DFT results

compound	symmetry	system	method	remark	result
CaNb2O6	Pbcn	(100) surface, ending in half a plane of Ca over O, from the bulk band edges	HSE06	-	E_vac − E_CBM -0.7 eV
Ta3N5	Cmcm	Co on Ta's site, site 4c at 0 0.2 0.25	r2SCAN with HSE06 band edges	further charges may be stable	(3+/2+) level relative to the valence band maximum 0.93 eV; (3+/2+) level's depth below the conduction band minimum 1.31 eV; (2−/3−) level relative to the valence band maximum 1.33 eV; (2−/3−) level's depth below the conduction band minimum 0.91 eV
Li2Sn(OH)6(001) slab	P21/c, no. 14	H-terminated, with O beneath	r2SCAN	-	scalar surface stress ½ Tr f (positive if tensile) 0.2 N/m
Zn(V0.625Al0.375)2O4	I41/a, no. 88	randomly substituted solid solution	r2SCAN+U	-	mean nearest-neighbor V–O bond distance 2.02 Å; mean nearest-neighbor Al–O bond distance 1.92 Å
CaGa2As2	P63/mmc, no. 194	vacant As site (VAs), at the defect's most favorable μ limit	r2SCAN with HSE06 band edges	-	E_f(q = -3, E_F = E_VBM) 2.73 eV
W(S0.7425Te0.2575)2	R3m, no. 160	randomly substituted solid solution	HSE06	-	calculated bandgap 1.6 eV
baddeleyite (ZrO2)	-	Hf–O complex (Hf_Zr–O_i)	PBE0	-	binding energy (Hf_Zr^{0} + O_i^{2+} ⇌ (Hf_Zr–O_i)^{2+}, positive means attraction) 0.00 eV; binding energy (Hf_Zr^{0} + O_i^{0} ⇌ (Hf_Zr–O_i)^{0}, positive means attraction) -0.04 eV; binding energy (Hf_Zr^{0} + O_i^{2-} ⇌ (Hf_Zr–O_i)^{2-}, positive means attraction) 0.00 eV
rock-salt MgO	-	magnesium divacancy (VMg–VMg)	HSE06	the host may rearrange around v_Mg–v_Mg(+1); a lower state of v_Mg–v_Mg(+1) may be missing	defect magnetic moment μ in the q = +1 state 3 μB
beta-SbO2	C2/c, no. 15	self-localized electron	r2SCAN	no self-trapped carrier was found	self-trapping energy E_ST 0.00 eV
Ta4Co5As5	I-4, no. 82	self-localized electron	r2SCAN	no self-trapped carrier was found	self-trapping energy E_ST 0.00 eV
LiNbCl6	R-3, no. 148	H at an interstitial site (H_i)	r2SCAN+rVV10 with HSE06 band edges	further charges may be stable; The perfect crystal gains by a distortion that a defect or a carrier set off in another calculation, so it is probably unstable at 0 K, and these numbers are for the undistorted form	zero-phonon line energy E_ZPL for capture of a hole by the defect with charge 0 2.39 eV; Franck-Condon shift d_FC for capture of a hole by a center of charge 0 0.60 eV; average phonon energy for hole capture in charge state 0 51 meV; Huang–Rhys factor (lower bound) for hole capture in the 0 charge state 11.9; classical activation energy for non-radiative capture of a hole by the defect with charge 0 1.33 eV; photoluminescence peak energy for radiative recombination of a valence-band hole with the defect in charge state 0 1.79 eV
MgBeSe2	I-42d	(102) surface, ending in Se over Mg2Be2Se2, from the bulk band edges	HSE06	-	ionization potential 6.6 eV
Bi3NbO7(110) slab	P-1, no. 2	terminated by a half layer of Bi, with 2 O beneath, from the bulk band edges	HSE06	-	E_vac − E_CBM 1.6 eV
SrAl2GeO6	C2/c, no. 15	N incorporated on the O sublattice (NO), Wyckoff site 8f, x = 0.14, y = 0.21, z = 0.7	DD-RSH-CAM	-	(+/0) level relative to the valence band maximum 2.95 eV; (+/0) level's depth below the conduction band minimum 5.18 eV; (0/−) level relative to the valence band maximum 4.74 eV; (0/−) level's depth below the conduction band minimum 3.38 eV
BaAs2O6	C2/c	Si on As's site, site 4e at 0 0.53 0.25	r2SCAN with HSE06 band edges	further charges may be stable	zero-phonon line for electron capture in charge state 0 3.53 eV; relaxation energy for electron capture in charge state 0 1.76 eV; average phonon energy for electron capture in charge state 0 77 meV; lower limit of the Huang-Rhys parameter for electron capture at q = 0 22.8; classical barrier for electron capture by multiphonon emission at a center of charge 0 0.44 eV; vertical emission energy for radiative electron capture by the 0 state 1.76 eV
rutile SnO2	P42/mnm	Si on Sn's site	DD-RSH-CAM	-	(2+/+) level relative to the valence band maximum 1.03 eV; (2+/+) level's depth below the conduction band minimum 3.11 eV; (+/0) level relative to the valence band maximum 1.84 eV; (+/0) level's depth below the conduction band minimum 2.30 eV
Sr5Ge2N6(001) slab	C2/c, no. 15	Sr-terminated, with N beneath, from the bulk band edges	r2SCAN	-	ionization potential 2.2 eV
LiRhGa2(111) slab	Fm-3m, no. 225	Ga-terminated, with Rh beneath	r2SCAN	-	WF 4.5 eV
YPt2Ge2(001) slab	P4/nmm, no. 129	Ge-terminated, with 2 Pt beneath	r2SCAN	-	WF 4.5 eV
Hf2Ga3	Fdd2, no. 43	dilute solid solution of copper	r2SCAN	it replaces Ga	E_sol at the solubility limit 0.34 eV; solute misfit volume -2.5 Å³ per solute atom
L12 MnPt3(100) slab	Pm-3m, no. 221	MnPt-terminated, with 2 Pt beneath	r2SCAN	-	WF 4.8 eV
CdP2	Pna21	(110) surface, ending in Cd over CdP2	r2SCAN	-	outward relaxation of surface Cd atoms relative to the slab center -0.92 Å
CaNb2O3(PO4)2	C2/c	(010) surface, ending in 2 O over 2 O, from the bulk band edges	r2SCAN	-	E_vac − E_CBM 5.5 eV
BiSb2Te4(0001) slab	R-3m, no. 166	Te-terminated, with Sb beneath	r2SCAN+rVV10	-	WF 4.4 eV